Calculated properties

the Σ5 (310)[001] symmetric tilt grain boundary in diamond-cubic Si | DFT-r2SCAN | minimum Si-Si separation: 2.32 Å